Computed values

Crystal  Method  Atomic volume [Å³/atom]
orthorhombic magnesium silicon nitride  SevenNet-0+D3(BJ) (machine-learned potential)  10.6